First-principles data

crystal; case; method; remark; edge a of its 16-atom cell [Å]; edge b of its 16-atom cell [Å]; edge c of its 16-atom cell [Å]
bulk Al0.75Sc0.25N in the wurtzite structure; ordered alloy with zigzag chains of the rarer cation, stress-free; r2SCAN+rVV10; not checked against measurements; 6.427; 6.459; 4.997